First-principles data

At the r²SCAN level, orthorhombic CuZr3O in Cmcm, No. 63 shows a bulk modulus of 150 GPa.

Experimentally, TiO2 (P42/mnm) has a smallest direct gap of 3.2 eV (rutile) and a density of 4.25 g/cm³ (rutile). At the r2SCANh level, rutile (TiO2) shows a calculated minimum vertical gap between the valence and conduction bands of 3.10 eV, a crystal density of 4.29 g/cm³ and an energy relative to competing phases of 15 meV per atom.

At the r2SCAN, from the Fermi surface level, orthorhombic Cu3Ge shows a mean plasma energy ħω_p of 6.90 eV.

At the r2SCAN+rVV10 level, orthorhombic BiRhHf in Pnma, No. 62 shows a crystal density of 13.03 g/cm³, an energy relative to competing phases of 291 meV per atom, a cohesive energy of 5.47 eV/atom and a DOS(EF) of 0.34 per eV per atom.

At the r²SCAN level, tetragonal TaScCN in P4/nmm, No. 129 shows a shear elastic modulus of 208 GPa and a Young's modulus of 496 GPa.

According to r²SCAN, the (211) surface plane of orthorhombic CrNdB4 in Pbam, No. 55 has a vacuum work function of 3.67 eV.

At the r2SCAN+D4 level, monoclinic Bi2Ge3Se6 in P2_1, No. 4 shows a cell volume per atom of 26.9 A^3/atom.

According to r2SCAN+rVV10, the (100) surface plane of ullmannite-type IrBiTe has a surface energy σ of 1.15 J/m².

At the r²SCAN level, the (102) surface of NaCu2SiS2F3 in P-4 shows a surface energy σ of 0.35 J/m².

At the rev-vdW-DF2 level, rhombohedral BiSbAsTe3SI in R3m, No. 160 shows an enthalpy of formation of -0.19 eV/atom.

At the r2SCAN+rVV10 level, MgIn3AsSe4 in R3m (remark: without LO-TO splitting) shows a maximum zone-center phonon frequency (no LO-TO splitting) of 310 cm^-1.

At the r²SCAN level, the (011) surface plane of orthorhombic HgCl2 in Pnnm, No. 58 shows a surface energy σ of 0.06 J/m².

According to Boltzmann equation in the hybrid HSE06, LiCu5V2S8 in P-42m (temperature: 300) has an average lattice thermal conductivity at 300 K from the Boltzmann transport equation (HSE06) of 5.91 W m⁻¹ K⁻¹, a smallest principal value of the lattice thermal conductivity tensor at 300 K (HSE06) of 3.44 W m⁻¹ K⁻¹, a κ_lat anisotropy (most conductive over least conductive direction) at T = 300 K in HSE06 of 2.1, a mean relative phonon linewidth at 300 K (HSE06) of 2.2 % and a coherence fraction κC/κL at 300 K (HSE06, BTE) of 1.54 %.

At the HSE level, trigonal Sn3CuBiSe5 in P3m1, No. 156 shows a cell volume per atom of 26.4 A^3/atom.

According to r²SCAN, the (20-23) surface plane of hexagonal Nb4As3N in P6_3/mmc, No. 194 has a surface energy σ of 1.86 J/m².

At the r²SCAN level, the (001) surface of Cs2NaLiHfO4 in P-1 shows a surface energy σ of 0.41 J/m².

At the HSE level, BeGeAs2 in I-42d shows a calculated band gap of 1.28 eV.

At the r²SCAN level, BaZr4(PO4)6 in R-3 shows a shear elastic modulus of 46 GPa and a Young's modulus of 110 GPa.

At the r²SCAN level, MgP2N4 in R-3 shows a direction-averaged CLTE at 300 K (full QHA with r2SCAN) of 1.9 ppm/K, a proportion of the positive part of the thermal expansion coefficient α at 300 K cancelled by phonons with Grüneisen parameter γ < 0, from the r2SCAN functional of 21 % and a relaxation strength for thermoelastic damping (TED) at 300 K from r2SCAN of 0.86 parts per thousand.

At the r²SCAN level, Cs3Ag in P21/m shows a net spin moment of 0.00 μ_B/atom.

According to r²SCAN, tetragonal Al2PN in I-42d, No. 122 has a net spin moment of 0.00 μ_B/atom.

According to HSE, chalcopyrite-type BeSiP2 has a calculated band gap of 1.87 eV.

According to Boltzmann transport at a constant relaxation time (r2SCAN's bands fitted to HSE06's, with spin-orbit coupling), hexagonal WSc2B6 in P6/mmm, No. 191 has a p-type Fermi surface complexity factor Nv*K* at 10²⁰ cm⁻³ and 600 K of 5.2.

At the HSE06 with spin-orbit coupling level, Mg2SnAs2 in P-3m1 shows a difference between the direct and fundamental band gaps (HSE06+SOC) of 0.00 eV and a spin–orbit lowering of the HSE06 gap Eg of 0.04 eV.